DFT results

Si, Al–Au complex (AlSi–AuSi), charge -1, spin 1/2, about Cs symmetry, nucleus: Si with 3 Si at 2.32 to 2.36 Å and 1 Au at 2.36 Å, 4.11 Å from the atom with the most spin / r2SCAN on HSE06 geometries / net spin on the atom (in its Voronoi cell): -0.001 electrons